Simulation summary

[PET-OMat-S (machine-learned potential)] PbZn4Se5 (space group R3m, rhombohedral): volume per atom = 26.2 Å³/atom